DFT results

amorphous Al2O3 with 7.2 OH per nm², surface Al atom (bonded to 6 O; 2.8 Å below the surface's top heavy atom) by r²SCAN+rVV10 (remark: one small patch, and a learned potential made the glass; the surface is metastable, as it has a lower form) → length of the shortest aluminum–oxygen bond 1.80 angstrom, d_max(Al–O) 2.01 angstrom